According to HSE06//r2SCAN+rVV10, the reaction H(surface) + 1/2 Cl2(g) → Cl(surface) + 1/2 H2(g) on 4H-SiC(0001) surface with every top-layer Si capped by one H, after 12.2 H per nm² are exchanged for Cl (0.98 nm² surface cell) (remark: r2SCAN+rVV10 missed its lab check on metals; a rebuilt layer, which a real surface needn't reach; on the hexagonally stacked one of this polytype's two terraces) has a cumulative average reaction energy up to this coverage, starting from zero of -1.19 eV. According to HSE06//r2SCAN+rVV10, the reaction OH(surface) + 1/2 F2(g) → F(surface) + 1/2 O2(g) + 1/2 H2(g) on Ge(100) 2×1 with each dimer OH-capped on one atom and H-capped on the other, the OH-capped atoms all on the same side of the row, and 1.6 F per nm² substituted for OH (1.28 nm² surface cell) (remark: r2SCAN+rVV10 missed its lab check on metals) has a cumulative average reaction energy up to this coverage, starting from zero of -0.58 eV. According to RPBE//r2SCAN+rVV10, the reaction HBr(g) → HBr(surface, split or whole) on HBr-covered Si(111)-(2×2) adatom–rest-atom reconstruction (3.9 HBr per nm², starting from the bare surface) (1.53 nm² surface cell) (remark: r2SCAN+rVV10 missed its lab check on metals; a rebuilt layer, which a real surface needn't reach) has a cumulative average reaction energy up to this coverage, starting from zero of -2.16 eV and an interval-averaged reaction energy (coverage from 2.0/nm² to the current coverage) of -1.81 eV.